Simulation summary

With transition-state theory on r²SCAN+rVV10 (no better than guessing on published processes), we obtain for the initial uptake of MoCl5 with no inhibitor on TiN(111), with a full layer of NH in the places of the next N versus amorphous SiO2 with 4.1 OH per nm² (p_precursor = 10 Pa) (remark: this method missed its lab check on sticking probabilities; first steps on ideal surfaces, not a film's selectivity; one patch of a glass that a learned potential made; the slab has a lower form; this approach missed its lab check on selectivity; uptake on NH-covered TiN may be too high; uptake on SiO2 may be too low) a log10 of the uptake rate on NH-covered TiN over that on SiO2 (250 °C) of 1, a log10 of the uptake rate on NH-covered TiN over that on SiO2 (400 °C) of 1.8 and a log10 of the uptake rate on NH-covered TiN over that on SiO2 (550 °C) of 2.2.